DFT results

[PBEsol on HSE06 geometries] ZnGaInO₄ in P2/m, aluminum-nitrogen pair (AlGa–NO), Ga and Zn ordered in rows, charge +2, spin 1/2, on the O site with 2 Ga and 2 Zn at a mean 1.99 Å, about Cs symmetry, nucleus: Zn with 3 O at 1.97 to 1.98 Å and 1 N at 2.12 Å, 2.12 Å from the atom with the most spin, mean of 2 alike: ⁶⁷Zn electric quadrupole coupling e²qQ/h = 16.6 MHz, atomic spin population (Voronoi partitioning) = 0.045 electrons
[LAK + Landauer transport] Σ67 (337)[1-10] symmetric tilt grain boundary in rock-salt TiN (remark: the same calculation in r2SCAN missed its lab check on pure metals' clean boundaries): AR = 1.70 fΩ m², average electron reflection coefficient = 68.3 %, G/A (Landauer) = 0.4023 ×10¹⁵ S/m²
[DFT-PBEsol] Ba-substituted m-phase HfO₂ (P21/c) with a Ba cation fraction of 3.12% and a compensating O-vacancy fraction of 1.56%, clamped to the polar phase's (001) plane at -3% biaxial strain, in its own lowest orientation, one quasi-random Hf31BaO63 cell (remark: not checked against measurements): film energy relative to the polar orthorhombic phase (Pca2_1) film = -35.4 meV per formula unit
[rev-vdW-DF2] aluminum replacing one host atom in the outermost plane of the ruthenium (0001) surface: Al height above the topmost atoms of the clean surface = 0.17 angstrom, Al off-centering distance = 0.17 angstrom, Al–Ru NN distance = 2.74 angstrom, Bader effective charge of Al = 1.26 e, largest atomic displacement in the host lattice = 0.05 angstrom
[harmonic transition-state theory on r2SCAN+rVV10//rev-vdW-DF2] CH₃CHC* → CH₂CHC* + H* on Ni/Si-terminated NiSi(111) (remark: the same calculation in rev-vdW-DF2 missed its lab check on barriers): lg(k_fwd/s⁻¹) at 200 °C = 0.5, lg(k_fwd/s⁻¹) at 300 °C = 2.7, lg(k_fwd/s⁻¹) at 400 °C = 4.3, log10(k_rev/s⁻¹) at 300 °C, per site at unit coverages = 1.1
[transition-state theory on r2SCAN+rVV10] W(110) (clean surface), reaction MoO2(acac)2 → MoO2(acac)* + acac* (MoO2(acac)2 = bis(acetylacetonato)dioxomolybdenum), 1.48 nm² cell, gas at 10 Pa (remark: this method missed its lab check on sticking probabilities; a higher saddle may lie on the way; other bonds change too; the adsorbed molecule has a nearly broken bond; the product can fall back, so it assumes a further step that takes 1 s; with estimated vibrations): log10(net TOF / s⁻¹) at 150 °C, without competing reactions = 1.5, log10(net TOF / s⁻¹) at 250 °C, without competing reactions = 0.9, log10(net TOF / s⁻¹) at 350 °C, without competing reactions = 0.5, log10(net TOF / s⁻¹) at 450 °C, without competing reactions = 0.2
[transition-state theory on optB88-vdW//r2SCAN+rVV10] amorphous Si3N4 with 4.3 NH2 and 4.3 NH per nm², WCl5 adsorbed, 1.16 nm² cell, gas at 10 Pa (remark: not checked against measurements; includes a surface proton's move; one patch of a glass that a learned potential made; the slab has a lower form): log10(equilibrium coverage) of the molecularly adsorbed species at 250 °C, as a fraction of sites and with reactions neglected = 0.0
[r2SCAN+rVV10] Ti_ads on the Se surface of free-standing monolayer 2H-MoSSe (Janus): most stable charge state for EF at midgap = 1 e
[RPBE//r2SCAN+rVV10] Ge monolayer on Si(001)-(2×1), bare except at the reaction site, reaction Cl* + H* → HCl(g) (recombinative desorption) at the two atoms of one dimer (Ge-Cl and Ge-H), 2.36 nm² cell (remark: not checked against measurements): reaction energy ΔEr to the isolated products = 1.31 eV, surface reaction energy excluding product desorption = 1.34 eV, desorption energy of the gaseous product = -0.02 eV
[HSE06 on r2SCAN geometries] amorphous InGaZnO_x (In/Ga/Zn molar ratio 1/1/2), O atom (bonded to 2 In, 1 Ga and 1 Zn; 3.20 Å from the defect) at an O vacancy (charge +2; the missing O was bonded to 2 In and 2 Zn; nearest metals Zn at 2.1 Å, In at 2.1 Å, In at 2.5 Å, Zn at 2.7 Å and Zn at 3.3 Å) (remark: such values missed their lab check; a learned potential made the glass): electric quadrupole coupling constant C_Q of the O-17 nucleus = 4.10 MHz
[ωB97M-V//r2SCAN+rVV10] otherwise H-covered GaN(0001), reaction InCH3(g) + NH2* → NH(InH(CH3))* (insertion in a surface bond) at a surface Ga atom, H on three top atoms in four, a neighbouring Ga bears H, 1.05 nm² cell (remark: not checked against measurements; the surface rearranged as it relaxed): activation barrier from the adsorbed state = 3.31 eV, transition state energy with respect to the isolated reactants = 0.65 eV, reverse barrier = 2.02 eV
[DFT-PBEsol] B-substituted wurtzite GaN (4.17% cation-site substitution), (0001) film at +3% biaxial strain, one quasi-random Ga46B2N48 cell, uniform polarization reversal through the layered hexagonal structure (remark: the same calculation in r2SCAN+rVV10 missed its lab check; real films switch at far lower fields): intrinsic coercive field from max. dE/dP along the path, forward switching = 34.5 MV/cm, Ec,int from the path's maximum slope, backward direction = 34.7 MV/cm
[DFT-HSE06] Sc-substituted wurtzite AlN (33.3% cation-site substitution), stress-free, one quasi-random Al32Sc16N48 cell, single domain: piezoelectric coefficient e33 = 2.53 C/m2, piezoelectric coefficient e31 = -0.74 C/m2, piezoelectric coefficient e15 = -0.23 C/m2, effective piezoelectric stress coefficient e31,f of a clamped film = -2.37 C/m2
[HSE06 on r2SCAN geometries] amorphous InGaZnO_x (In/Ga/Zn molar ratio 1/2/1), Ga atom (neighbours O at 1.88, 1.89 and 1.91 Å; nearest metal Zn at 2.82 Å; 1.59 Å from the defect) with the most spin in its sphere at an O vacancy (charge +1; the missing O was bonded to 1 In and 2 Ga; nearest metals Ga at 1.6 Å, Ga at 2.8 Å, In at 2.8 Å, In at 2.9 Å and Zn at 3.2 Å) (remark: a learned potential made the glass; this form is never the stable one in HSE06): s contribution to the local spin moment in the PAW sphere = 0.170 electrons, p-electron spin moment of the atom within its PAW sphere = 0.129 electrons, nd↑ − nd↓ in the atom's PAW sphere = 0.001 electrons
[r2SCAN on HSE06 geometries] 4H-SiC, zinc substitutional on silicon (ZnSi), 4H polytype, charge +1, spin 3/2, on the hexagonal site of Si, about C3v symmetry, nucleus: C with 4 Si at 1.88 to 1.89 Å, 2.95 Å from the atom with the most spin, mean of 3 alike: atomic spin population (Voronoi partitioning) = 0.048 electrons
[DFT-r2SCAN] O-deficient orthorhombic Pca2_1 Hf₀.₇₅Zr₀.₂₅O₂ with uncompensated vacancies on 4.69% of the O sites, stress-free, one quasi-random Hf24Zr8O61 cell, single domain, axis 1 the long one and 3 along the polarization as counted from fluorite (remark: not checked against measurements): elastic stiffness C44 = 90 GPa, elastic stiffness C55 = 86 GPa, elastic stiffness C66 = 127 GPa
[DFT-HSE06] near-interface Si vacancy in Si₄O₅N₂/Si(001), 5.0 Å into the Si from interface 2, at a site bonded to 4 Si (remark: one site in one model; a nearby site is lower; a lower state of another sort isn't counted; this method missed its lab check): U_eff (q = +1) = -0.07 eV
[r2SCAN+rVV10//rev-vdW-DF2] surface reaction cyclo[CH₂CH₂CH₂CH₂CHCH](ads) → cyclo[CH₂CH₂CH₂CHCHCH](ads) + H(ads) on Ir(111) (remark: the same calculation in rev-vdW-DF2 missed its lab check): forward activation barrier from the adsorbed reactant = 0.29 eV, apparent activation energy relative to the gas-phase reactant = -1.42 eV
[ωB97M-V//ωB97X-D3(BJ)] gas-phase DEA channel ZrCl₄(thf) + e⁻ → ZrCl₄⁻ + THF, thf: tetrahydrofuran (remark: not checked against measurements): Eth (thermochemical, 0 K) = -0.71 eV
[DFT-r2SCAN] amorphous InGaZnO_x (In/Ga/Zn molar ratio 1/1/4), Zn atom (bonded to 4 O; 3.49 Å from the defect) at an O vacancy holding one H (charge -1; as H on metal; the missing O was bonded to 1 In, 1 Ga and 1 Zn; nearest metals Ga at 2.0 Å, In at 2.1 Å, Zn at 2.4 Å, In at 3.2 Å and Zn at 3.5 Å) (remark: such values missed their lab check; a learned potential made the glass; it may ionize in a larger cell; metals trap two of the electrons, and in HSE06 such forms are almost never as stable as charge +1): ⁶⁷Zn NMR quadrupolar coupling parameter C_Q = -28.0 MHz, η (EFG) = 0.75
[a collision-limit estimate on r2SCAN-D4//PBE0-D3(BJ)] the gas-phase reaction As(SH)3 → As(SH)2 + SH (remark: not checked against measurements): upper-bound log10 k(p→∞) at 200 °C, with k in s⁻¹ = -7.6, upper-bound log10 k(p→∞) at 300 °C, with k in s⁻¹ = -3.1, upper-bound log10 k(p→∞) at 400 °C, with k in s⁻¹ = 0.0
[PBEsol on r2SCAN+rVV10 geometries] a free-standing (011) film of 8 cation layers cut from monoclinic (P21/c) ZrO2, with 3 HCl taken up on each face per 38 Å² cell (remark: not checked against measurements; sensitive to the arrangement of H): vacuum-level difference ΔE_vac between the two sides (absolute value) = 0.00 eV
[RPBE//r2SCAN+rVV10] α-quartz SiO₂(0001) slab with 1.4 HF adsorbed per nm² of its initially bare, Si–O–Si-bridged face, removal of one surface atom as H2O(g), 1.44 nm² cell (remark: not checked against measurements; a rebuilt layer, which a real surface needn't reach; an upper bound): E_rem, lowest value among the sites found, any ligands sourced from the surface = 4.71 eV
[harmonic transition-state theory on RPBE//rev-vdW-DF2] AlH(CH₃)₂* → Al(CH₃)₂* + H* on Al/Rh-terminated RhAl(110): log10(k_rev/s⁻¹) at 300 °C, per site at unit coverages = 13.1, log₁₀ of the surface reaction probability per collision from the gas phase at 300 °C = 0.0
[rev-vdW-DF2] HF* dissociation to F* and H* on the Cu(111) surface (remark: not checked against measurements): reaction energy relative to isolated adsorbed species, without coadsorbate interactions = -0.23 eV
[PBE0-D3(BJ)] gas-phase reaction ZnMe(NiPr2) → ZnMe(NHiPr) + propene (remark: not checked against measurements): one-step activation enthalpy at 298 K = 250.5 kJ mol⁻¹, one-step entropy change on activation at 298 K and 1 bar = -3 J/(mol K)
[ωB97M-V//ωB97X-D3(BJ)] reaction Ti(SiH₃)Cl₃(g) + e⁻ → Ti(SiH₃)Cl₂⁺(g, rearranged) + Cl⁻(g) + e⁻ (remark: not checked against measurements; unsure, as CCSD(T) disagrees): Eth (thermochemical, 0 K) = 8.13 eV
[DFT-PBEsol] Gd-substituted wurtzite AlN (4.17% cation-site substitution), stress-free, one quasi-random Al46Gd2N48 cell, lowest unconstrained path found for polarization reversal in 48 formula units (remark: not checked against measurements): energy barrier for polarization reversal = 81.8 meV per formula unit
[optB88-vdW] Co(CO)₃(NO) on clean C54-TiSi₂(001), coverage 0.64 per nm², reacted: split into CoC3O3 (on Si and Ti), N (on Si and Ti) and O (on Si and Ti), 1 Co-N and 1 N-O bonds opened (remark: not checked against measurements; the thin slab distorts; the surface is metastable, as it has a lower form; other products may be lower): adsorption energy of the reacted state relative to the gas-phase molecule (negative if exothermic) = -7.78 eV
[DLPNO-CCSD(T)/CBS//B3LYP-D4 plus ωB97M-V/SMD solvation] the aqueous cleavage of the Si-Ge bond of SiH3-GeH3 (a cluster model of SiGe) by OH⁻, 3 further explicit waters, etchant at 1 mol/L, associative path (remark: this method missed its lab check): Gibbs free energy of association of the separated reactants into the reactant complex at 25 °C = 33.2 kJ mol⁻¹, Gibbs free energy of the first transition state (Si-O bond formation) relative to the separated reactants at 25 °C = 58.2 kJ mol⁻¹, free energy of intermediate 1 (adduct) at 25 °C with respect to the separated reactants = 20.0 kJ mol⁻¹, ΔG of the second intermediate vs. separated reactants (bond broken, new group bound to the center, 25 °C) = 7.3 kJ mol⁻¹, G_rel of the 3rd TS (H transfer, T = 25 °C, zero at separated reactants) = 15.0 kJ mol⁻¹, product-complex free energy at 25 °C, referenced to the free reactants = -66.6 kJ mol⁻¹
[DFT-HSE06] Gd-substituted wurtzite GaN (33.3% cation-site substitution), stress-free, one quasi-random Ga32Gd16N48 cell (remark: not checked against measurements): basal-plane static dielectric constant at fixed strain = 11.48, static k value along c at fixed strain = 14.68
[transition-state theory on optB88-vdW//r2SCAN+rVV10] Mo(110) (clean surface), triethylaluminium adsorbed on a full inhibitor layer of butanethiol (bound by BuSH → C4H9S* + ½ H2; 5.9 per nm²), 1.54 nm² cell (remark: not checked against measurements; with estimated vibrations): log10 of the molecular desorption rate constant in s⁻¹ at 150 °C = 10.3, log10 of the molecular desorption rate constant in s⁻¹ at 250 °C = 11.7, log10 of the molecular desorption rate constant in s⁻¹ at 350 °C = 12.6